{"formula": "cubic MgLaScIn", "sg": "F4̄3m, No. 216", "case": "Sc_La⁰, supercell size: 32 atoms, reference: pure elements", "xc": "DFT (r2SCAN)", "formation enthalpy [eV]": 0.3}
{"formula": "tetragonal Sc₂IrPd₃Si₄", "sg": "P4̄m2, No. 115", "case": "Va_Si⁰ (site 2 of 3), supercell size: 40 atoms, reference: pure elements", "xc": "DFT (r2SCAN)", "formation enthalpy [eV]": 1.1}
{"formula": "tetragonal GaAl₆As₇", "sg": "I4̄m2, No. 119", "case": "Al_As⁰ (site 1 of 4), supercell size: 28 atoms, reference: pure elements", "xc": "DFT (PBEsol)", "formation enthalpy [eV]": 3.0}
{"formula": "La2SeF2Cl2", "sg": "R-3m", "case": "neutral Se interstitial, 28-atom cell, from the pure elements", "xc": "DFT-LDA", "remark": "doubtful: it includes the strain energy of another functional's geometry", "formation enthalpy [eV]": 1.8}
{"formula": "Ti4NbMo3C4", "sg": "R3m", "case": "neutral Nb-on-Mo antisite, 24-atom cell, from the pure elements", "xc": "hybrid DFT (HSE06)", "remark": "doubtful: it includes the strain energy of another functional's geometry", "formation enthalpy [eV]": -0.8}
{"formula": "cubic Lu₄PtCd", "sg": "F4̄3m, No. 216", "case": "Cdᵢ⁰, supercell size: 24 atoms, reference: pure elements", "xc": "SOGGA", "remark": "doubtful: it includes the strain energy of another functional's geometry", "formation enthalpy [eV]": 1.1}
{"formula": "monoclinic Sc₄CoSb", "sg": "C2/c, No. 15", "case": "Sb_Sc⁰ (13-fold site), supercell size: 24 atoms, reference: pure elements", "xc": "r2SCAN+SOC", "remark": "doubtful: it includes the strain energy of another functional's geometry", "formation enthalpy [eV]": -2.0}
{"formula": "hexagonal MnBr₂", "sg": "P6₃mc, No. 186", "case": "Va_Br⁰ (site 2 of 2), supercell size: 24 atoms, chemical potential limit: Br-rich", "xc": "rev-vdW-DF2", "formation enthalpy [eV]": 3.2}
{"formula": "tetragonal BaMg₂Ag₄", "sg": "I4/mmm, No. 139", "case": "Va_Ba⁰, supercell size: 28 atoms, reference: pure elements", "xc": "DFT (PBEsol)", "formation enthalpy [eV]": 2.7}
{"formula": "monoclinic ordered InP₀.₅As₀.₅", "sg": "Cc, No. 9", "case": "As_P⁰ (site 2 of 2), supercell size: 32 atoms, reference: pure elements", "xc": "PET-OMAD-S (machine-learned potential)", "formation enthalpy [eV]": 0.0}
{"formula": "YRuPdSi2", "sg": "I-4m2", "case": "neutral H interstitial, 25-atom cell, from the pure elements", "xc": "PET-MAD-S 1.6 (machine-learned potential)", "formation enthalpy [eV]": 0.2}
{"formula": "rhombohedral NaIrS₂", "sg": "R3̄m, No. 166", "case": "Va_Na⁰, supercell size: 28 atoms, reference: pure elements", "xc": "DFT (r2SCAN)", "formation enthalpy [eV]": 2.1}
{"formula": "tetragonal Ca₂ZrPd₉", "sg": "P4/mmm, No. 123", "case": "Zrᵢ⁰, supercell size: 24 atoms, reference: pure elements", "xc": "PET-OMAD-S (machine-learned potential)", "remark": "doubtful: the cell, or its vacuum, may be too small for this result", "formation enthalpy [eV]": 1.9}
{"formula": "hexagonal FeCo₃Ni₃", "sg": "P6₃/m, No. 176", "case": "Ni_Co⁰, supercell size: 28 atoms, reference: pure elements", "xc": "DFT (r2SCAN)", "formation enthalpy [eV]": 0.0}
{"formula": "cubic Mg₃AgIn", "sg": "Pm3̄m, No. 221", "case": "Va_Mg⁰ (14-fold site), supercell size: 30 atoms, reference: pure elements", "xc": "DFT (r2SCAN)", "remark": "doubtful", "formation enthalpy [eV]": 0.2}
{"formula": "monoclinic Bi₃PS₃", "sg": "P2₁/m, No. 11", "case": "Va_P⁰, supercell size: 28 atoms, reference: pure elements", "xc": "DFT-LDA", "remark": "doubtful: it includes the strain energy of another functional's geometry", "formation enthalpy [eV]": 1.3}
{"formula": "triclinic In₅AlAs₄Sb₂", "sg": "P1, No. 1", "case": "Va_As⁰ (site 4 of 4), supercell size: 24 atoms, reference: pure elements", "xc": "DFT (PBEsol)", "formation enthalpy [eV]": 2.4}
{"formula": "triclinic ordered Ga₀.₇₅Al₀.₂₅As₀.₂₅Sb₀.₇₅", "sg": "P1, No. 1", "case": "Va_Sb⁰ (site 2 of 3), supercell size: 32 atoms, reference: pure elements", "xc": "hybrid DFT (HSE06)", "remark": "doubtful: it includes the strain energy of another functional's geometry", "formation enthalpy [eV]": 3.4}
{"formula": "monoclinic ordered In₀.₆₂₅Ga₀.₁₂₅Al₀.₂₅As", "sg": "Pm, No. 6", "case": "Va_In⁰ (site 5 of 5), supercell size: 32 atoms, reference: pure elements", "xc": "r2SCAN+D4", "remark": "doubtful: it includes the strain energy of another functional's geometry", "formation enthalpy [eV]": 3.8}
{"formula": "tetragonal Pb₆CdTe₇", "sg": "I4/mmm, No. 139", "case": "Cd_Pb⁰ (site 1 of 3), supercell size: 28 atoms, reference: pure elements", "xc": "hybrid DFT (HSE06)", "remark": "doubtful: it includes the strain energy of another functional's geometry", "formation enthalpy [eV]": 0.2}
{"formula": "tetragonal Ru₄IrNiAl₆", "sg": "P4mm, No. 99", "case": "Va_Al⁰ (site 5 of 6), supercell size: 48 atoms, reference: pure elements", "xc": "PET-OMAD-S (machine-learned potential)", "formation enthalpy [eV]": 4.6}
{"formula": "trigonal MnNiCl₆", "sg": "P3̄1m, No. 162", "case": "Hᵢ⁰, supercell size: 24 atoms, reference: pure elements", "xc": "r2SCAN+rVV10", "formation enthalpy [eV]": -0.4}
{"formula": "monoclinic Sc₆PTe₃Se₂", "sg": "C2/m, No. 12", "case": "Va_Te⁰ (site 1 of 2), supercell size: 36 atoms, reference: pure elements", "xc": "DFT (PBEsol)", "formation enthalpy [eV]": 3.3}
{"formula": "tetragonal Ta₂Pd₉Te", "sg": "P4/mmm, No. 123", "case": "Oᵢ⁰, supercell size: 24 atoms, reference: pure elements", "xc": "MACE-MPA-0 (machine-learned potential)", "formation enthalpy [eV]": -0.8}